ordered Hf0.5Zr0.5O2 (No. 7), La-Al pair (LaHf–AlHf), polar orthorhombic phase, Hf and Zr in alternate (001) planes, charge -1, spin 1/2, about C1 symmetry, nucleus: La with 8 O at 2.21 to 2.95 Å, part of the defect, 2.6 Å from the atom with the most spin | DFT-HSE06 (remark: this charge is never the stable one; the isotropic part lacks core polarization) | isotropic hyperfine constant a_iso of ¹³⁹La 35.8 MHz | anisotropic HF constant b of ¹³⁹La (defined by A∥ = a + 2b) 16.0 MHz
hexagonal La2O3, vacancy-Si pair (VO–SiLa), charge 0, spin 1/2, on the O site with 4 La at a mean 2.39 Å, about Cs symmetry, nucleus: La with 7 O at 2.33 to 2.77 Å, 3.85 Å from the atom with the most spin, mean of 2 alike | DD-PBE0 on HSE06 geometries (remark: hardly checked against measurements for such a metal; this charge is never the stable one; the orbital term is left out, and may be large; the isotropic part lacks core polarization) | isotropic hyperfine constant a_iso of ¹³⁹La 16.8 MHz | anisotropic HF constant b of ¹³⁹La (defined by A∥ = a + 2b) -0.37 MHz
monoclinic HfO2 (P21/c), C on O's site next to La on Hf's site, charge +2, spin 1/2, on the O site with 3 Hf at a mean 2.08 Å, about C1 symmetry, nucleus: La with 7 O at 2.23 to 2.90 Å, part of the defect, 3.22 Å from the atom with the most spin | DFT-HSE06 (remark: the isotropic part lacks core polarization) | isotropic hyperfine constant a_iso of ¹³⁹La 12.1 MHz | anisotropic HF constant b of ¹³⁹La (defined by A∥ = a + 2b) 4.58 MHz